Calculated properties

Compound	Symmetry	Method	Volume [Å³/atom]
triclinic MnPd4Cu	P-1	MACE-MPA-0 (machine-learned potential)	14.8